With r2SCAN, we obtain for ZnAg2Sr [Pnma] a field gradient Vzz (Sr) of 3.80 ×10²¹ V/m², a field gradient's asymmetry (Sr) of 0.79, a quadrupole coupling size (Sr) of 28.0 MHz, a highest NQR line (Sr) of 4.43 MHz, a field gradient Vzz (Ag) of -7.36 ×10²¹ V/m² and a field gradient's asymmetry (Ag) of 0.97.
With r2SCAN+rVV10, we obtain for AlAgSe2 [P42/m] a field gradient Vzz (Se) of 1.68 ×10²¹ V/m² and a field gradient's asymmetry (Se) of 0.87.
With r2SCAN+rVV10, we obtain for ZnRhBa2 [P63/mmc] a field gradient Vzz (Ba) of -5.27 ×10²¹ V/m², a field gradient's asymmetry (Ba) of 0.00, a quadrupole coupling size (Ba) of 30.1 MHz, a highest NQR line (Ba) of 15.0 MHz, a field gradient Vzz (Rh) of 6.97 ×10²¹ V/m² and a field gradient's asymmetry (Rh) of 0.00.
Calculations on SnPdNb2 [Immm] with r2SCAN yield a field gradient Vzz (Nb) of 3.37 ×10²¹ V/m², a field gradient's asymmetry (Nb) of 0.42, a quadrupole coupling size (Nb) of 26.1 MHz, a highest NQR line (Nb) of 4.28 MHz, a field gradient Vzz (Pd) of -9.20 ×10²¹ V/m² and a field gradient's asymmetry (Pd) of 0.11.